{"compound": "In₄P₂NSb", "space_group": "R3m", "system": "+0.5% biaxial strain in the (0001) plane", "method": "r2SCAN", "volume [Å^3/atom]": 25.3}